r2SCAN+rVV10 gives NiAu3Bi8 (R-3) a field gradient Vzz (Ni) of -1.54 ×10²¹ V/m², a field gradient's asymmetry (Ni) of 0.00, a quadrupole coupling size (Ni) of 6.02 MHz and a highest NQR line (Ni) of 3.01 MHz.

r2SCAN meta-GGA gives ordered Sr1.5Ca0.5Ag (C2/m) a field gradient Vzz (Ca) of 1.36 ×10²¹ V/m², a field gradient's asymmetry (Ca) of 0.10, a quadrupole coupling size (Ca) of 1.34 MHz and a highest NQR line (Ca) of 0.287 MHz.

r2SCAN+U gives Sr7CaCo4Fe4O24 (R3m) a field gradient Vzz (Ca) of 0.04 ×10²¹ V/m², a field gradient's asymmetry (Ca) of 0.00, a quadrupole coupling size (Ca) of 0.042 MHz and a highest NQR line (Ca) of 0.009 MHz.

r2SCAN meta-GGA gives ErZnGa (P63/mmc) a field gradient Vzz (Zn) of 7.08 ×10²¹ V/m², a field gradient's asymmetry (Zn) of 0.00, a quadrupole coupling size (Zn) of 20.9 MHz, a highest NQR line (Zn) of 6.26 MHz, a field gradient Vzz (Ga) of 4.47 ×10²¹ V/m² and a field gradient's asymmetry (Ga) of 0.00.

r2SCAN meta-GGA gives ScZrMnCo3 (R3m) a field gradient Vzz (Co) of -6.25 ×10²¹ V/m², a field gradient's asymmetry (Co) of 0.09, a quadrupole coupling size (Co) of 63.5 MHz and a highest NQR line (Co) of 13.6 MHz.

r2SCAN meta-GGA gives Y2Fe3Ni (R-3m) a field gradient Vzz (Y) of -3.28 ×10²¹ V/m², a field gradient's asymmetry (Y) of 0.00, a field gradient Vzz (Fe) of -4.02 ×10²¹ V/m², a field gradient's asymmetry (Fe) of 0.16, a field gradient Vzz (Ni) of -2.17 ×10²¹ V/m² and a field gradient's asymmetry (Ni) of 0.00.

r2SCAN meta-GGA gives LaCuZnSi2 (I-4m2) a field gradient Vzz (La) of 4.26 ×10²¹ V/m², a field gradient's asymmetry (La) of 0.00, a quadrupole coupling size (La) of 21.2 MHz, a highest NQR line (La) of 4.54 MHz, a field gradient Vzz (Cu) of -1.96 ×10²¹ V/m² and a field gradient's asymmetry (Cu) of 0.00.

r2SCAN meta-GGA gives CrNi15Zn4 (P4/mmm) a field gradient Vzz (Cr) of 0.43 ×10²¹ V/m², a field gradient's asymmetry (Cr) of 0.00, a quadrupole coupling size (Cr) of 1.57 MHz and a highest NQR line (Cr) of 0.783 MHz.

r2SCAN+rVV10 gives Rb3U3VS8 (R-3m) a field gradient Vzz (Rb) of -7.01 ×10²¹ V/m², a field gradient's asymmetry (Rb) of 0.45, a quadrupole coupling size (Rb) of 22.6 MHz, a highest NQR line (Rb) of 11.7 MHz, a field gradient Vzz (V) of -1.51 ×10²¹ V/m² and a field gradient's asymmetry (V) of 0.00.

r2SCAN meta-GGA predicts that YZrRh (Pnma) has a field gradient Vzz (Rh) of 12.4 ×10²¹ V/m² and a field gradient's asymmetry (Rh) of 0.42.

r2SCAN meta-GGA predicts that ScMg2Al (Pmmm) has a field gradient Vzz (Sc) of 1.45 ×10²¹ V/m², a field gradient's asymmetry (Sc) of 0.42, a quadrupole coupling size (Sc) of 7.74 MHz, a highest NQR line (Sc) of 1.63 MHz, a field gradient Vzz (Al) of -1.73 ×10²¹ V/m² and a field gradient's asymmetry (Al) of 0.64.

r2SCAN meta-GGA predicts that Zr2Bi (Cmcm) has a field gradient Vzz (Bi) of 14.7 ×10²¹ V/m², a field gradient's asymmetry (Bi) of 0.55, a quadrupole coupling size (Bi) of 150 MHz and a highest NQR line (Bi) of 24.4 MHz.

r2SCAN+U gives CaLaAgFeO6 (Pc) a field gradient Vzz (Ag) of -10.8 ×10²¹ V/m², a field gradient's asymmetry (Ag) of 0.21, a field gradient Vzz (Ca) of -2.01 ×10²¹ V/m², a field gradient's asymmetry (Ca) of 0.34, a quadrupole coupling size (Ca) of 1.98 MHz and a highest NQR line (Ca) of 0.419 MHz.

r2SCAN meta-GGA gives Ti5GaTe2 (I4/mcm) a field gradient Vzz (Ga) of 4.25 ×10²¹ V/m², a field gradient's asymmetry (Ga) of 0.00, a quadrupole coupling size (Ga) of 17.6 MHz, a highest NQR line (Ga) of 8.78 MHz, a field gradient Vzz (Te) of 11.6 ×10²¹ V/m² and a field gradient's asymmetry (Te) of 0.79.

r2SCAN meta-GGA gives NaYB12 (Fm-3m) a field gradient Vzz (Na) of 0.00 ×10²¹ V/m², a field gradient Vzz (Y) of 0.00 ×10²¹ V/m², a field gradient Vzz (B) of -1.30 ×10²¹ V/m², a field gradient's asymmetry (B) of 0.29, a quadrupole coupling size (B) of 1.28 MHz and a highest NQR line (B) of 0.648 MHz.

r2SCAN meta-GGA predicts that LaThTaN4 (I4mm) has a field gradient Vzz (La) of -14.2 ×10²¹ V/m², a field gradient's asymmetry (La) of 0.00, a quadrupole coupling size (La) of 70.9 MHz, a highest NQR line (La) of 15.2 MHz, a field gradient Vzz (Th) of -26.7 ×10²¹ V/m² and a field gradient's asymmetry (Th) of 0.00.

r2SCAN meta-GGA predicts that Zr3Cu4Al2 (C2/m) has a field gradient Vzz (Al) of 2.39 ×10²¹ V/m², a field gradient's asymmetry (Al) of 0.32, a quadrupole coupling size (Al) of 8.48 MHz and a highest NQR line (Al) of 2.49 MHz.

r2SCAN+rVV10 gives Cl (Cmce) a field gradient Vzz (Cl) of 53.5 ×10²¹ V/m², a field gradient's asymmetry (Cl) of 0.09, a quadrupole coupling size (Cl) of 106 MHz and a highest NQR line (Cl) of 52.9 MHz.

r2SCAN+rVV10 predicts that Co5PdTe12 (C2/m) has a field gradient Vzz (Pd) of 0.63 ×10²¹ V/m², a field gradient's asymmetry (Pd) of 0.00, a quadrupole coupling size (Pd) of 10.0 MHz and a highest NQR line (Pd) of 3.01 MHz.

r2SCAN meta-GGA gives Mg3HfZr2N6 (C2/m) a field gradient Vzz (Hf) of 4.94 ×10²¹ V/m², a field gradient's asymmetry (Hf) of 0.09, a quadrupole coupling size (Hf) of 402 MHz, a highest NQR line (Hf) of 86.2 MHz, a field gradient Vzz (Zr) of 2.16 ×10²¹ V/m² and a field gradient's asymmetry (Zr) of 0.07.

r2SCAN meta-GGA gives Na4Y3InO8 (R-3m) a field gradient Vzz (Y) of 7.14 ×10²¹ V/m², a field gradient's asymmetry (Y) of 0.05, a field gradient Vzz (In) of 3.91 ×10²¹ V/m², a field gradient's asymmetry (In) of 0.00, a quadrupole coupling size (In) of 72.9 MHz and a highest NQR line (In) of 12.2 MHz.

r2SCAN meta-GGA gives CaPdPtSi2 (I-4m2) a field gradient Vzz (Ca) of -0.70 ×10²¹ V/m², a field gradient's asymmetry (Ca) of 0.00, a quadrupole coupling size (Ca) of 0.692 MHz, a highest NQR line (Ca) of 0.148 MHz, a field gradient Vzz (Pd) of 2.43 ×10²¹ V/m² and a field gradient's asymmetry (Pd) of 0.00.

r2SCAN meta-GGA gives Ba2Pb(AsO4)2 (R-3m) a field gradient Vzz (As) of -2.71 ×10²¹ V/m², a field gradient's asymmetry (As) of 0.00, a quadrupole coupling size (As) of 20.4 MHz and a highest NQR line (As) of 10.2 MHz.

r2SCAN meta-GGA gives CuAu2Zn (I-4m2) a field gradient Vzz (Cu) of 1.14 ×10²¹ V/m², a field gradient's asymmetry (Cu) of 0.02, a quadrupole coupling size (Cu) of 6.08 MHz, a highest NQR line (Cu) of 3.04 MHz, a field gradient Vzz (Zn) of 0.45 ×10²¹ V/m² and a field gradient's asymmetry (Zn) of 0.05.

r2SCAN meta-GGA predicts that Y3Zn3Sn2 (Cmcm) has a field gradient Vzz (Sn) of 7.07 ×10²¹ V/m² and a field gradient's asymmetry (Sn) of 0.20.

r2SCAN+rVV10 gives Cs2Hg6S7 (P42nm) a field gradient Vzz (Cs) of 3.33 ×10²¹ V/m², a field gradient's asymmetry (Cs) of 0.01, a quadrupole coupling size (Cs) of 0.276 MHz and a highest NQR line (Cs) of 0.059 MHz.

r2SCAN meta-GGA predicts that GaBF4 (I-42m) has a field gradient Vzz (Ga) of -0.11 ×10²¹ V/m², a field gradient's asymmetry (Ga) of 0.00, a quadrupole coupling size (Ga) of 0.454 MHz, a highest NQR line (Ga) of 0.227 MHz, a field gradient Vzz (B) of -0.016 ×10²¹ V/m² and a field gradient's asymmetry (B) of 0.00.

r2SCAN meta-GGA gives Bi2ZrO5 (Pnma) a field gradient Vzz (Bi) of -15.3 ×10²¹ V/m², a field gradient's asymmetry (Bi) of 0.95, a quadrupole coupling size (Bi) of 156 MHz, a highest NQR line (Bi) of 23.9 MHz, a field gradient Vzz (Zr) of 2.62 ×10²¹ V/m² and a field gradient's asymmetry (Zr) of 0.98.

r2SCAN+rVV10 gives Pd3P2S8 (P-3m1) a field gradient Vzz (P) of -5.31 ×10²¹ V/m² and a field gradient's asymmetry (P) of 0.00.

r2SCAN meta-GGA predicts that Ti4Ru3Al (Pmmm) has a field gradient Vzz (Al) of -0.36 ×10²¹ V/m², a field gradient's asymmetry (Al) of 0.97, a quadrupole coupling size (Al) of 1.28 MHz and a highest NQR line (Al) of 0.339 MHz.

r2SCAN meta-GGA predicts that SrRhPdSb2 (P4/nmm) has a field gradient Vzz (Sr) of 0.83 ×10²¹ V/m², a field gradient's asymmetry (Sr) of 0.00, a quadrupole coupling size (Sr) of 6.14 MHz, a highest NQR line (Sr) of 1.02 MHz, a field gradient Vzz (Rh) of -3.42 ×10²¹ V/m² and a field gradient's asymmetry (Rh) of 0.00.

r2SCAN meta-GGA gives In8SnBi2 (Immm) a field gradient Vzz (Sn) of 9.76 ×10²¹ V/m², a field gradient's asymmetry (Sn) of 0.09, a field gradient Vzz (Bi) of 15.3 ×10²¹ V/m², a field gradient's asymmetry (Bi) of 0.96, a quadrupole coupling size (Bi) of 156 MHz and a highest NQR line (Bi) of 23.9 MHz.